Computed values

Task: estimate the LAK on r²SCAN geometries result for cubic SrTiO3 (Pm-3m) with Nb on 12.5% of the Ti sites (2.1×10²¹ cm⁻³) (periodic array of neutral dopants, at the undoped r2SCAN lattice, no spin-orbit coupling) (remark: not checked against measurements; forms that distort the whole host were lower).
Answer: mean E − E_VBM of the Nb d level in the CB 5.11 eV, lower edge of the resonant Nb d level in the CB with respect to the VBM 4.85 eV, Nb d-level top in the CB (relative to VBM) 5.41 eV, Nb d-level occupancy (level in the CB) 0.0 % and projection of the conduction-band Nb d level onto the Nb atom 29 %